Simulation summary

## hexagonal La2O3 (P-3m1), interstitial O next to interstitial O, charge -1, spin 1/2, about C1 symmetry, nucleus: La with 7 O at 2.34 to 2.75 Å, 4.83 Å from the atom with the most spin
DD-PBE0 on HSE06 geometries results
remark: this charge is never the stable one; the isotropic part lacks core polarization
¹³⁹La Fermi contact hyperfine coupling: 34.9 MHz
¹³⁹La dipolar hyperfine term A<sub>dip</sub> (A∥ = A<sub>iso</sub> + 2A_dip): 6.48 MHz

## HZO (No. 7), La<sub>Hf</sub>-F<sub>O</sub> associate, polar orthorhombic phase, Hf and Zr in alternate (001) planes, charge +1, spin 1/2, on the O site with 1 Hf and 2 Zr at a mean 2.11 Å, about C1 symmetry, nucleus: La with 7 O at 2.29 to 2.98 Å and 1 F at 2.45 Å, part of the defect, 2.32 Å from the atom with the most spin
DD-PBE0 on HSE06 geometries results
remark: a lower, rearranged state exists; the isotropic part lacks core polarization
¹³⁹La Fermi contact hyperfine coupling: 106 MHz
¹³⁹La dipolar hyperfine term A<sub>dip</sub> (A∥ = A<sub>iso</sub> + 2A_dip): 48.3 MHz